When V2Mo2O11 in Pmmn is calculated with r2SCAN, the theoretical density is 3.86 g/cc, the formation energy ΔE_cp relative to the most competing phases is 36 meV/atom and the cohesive energy per atom is 5.68 eV per atom.